Calculated properties

Crystal & Space group & Case & Functional & Remark & Average P–O bond length over 4 bonds to the defect P [Å] \\
\hline
alpha-quartz SiO2 & P3221 & P on Si's site next to Sn on Si's site, charge +1, C1 symmetry & PBEsol at r²SCAN's lattice & - & 1.544 \\
wurtzite zinc(II) oxide & - & P on the Zn site, C3v-symmetric defect, net charge +3 & HSE06 at r²SCAN's lattice & further local modes may be missing & 1.563 \\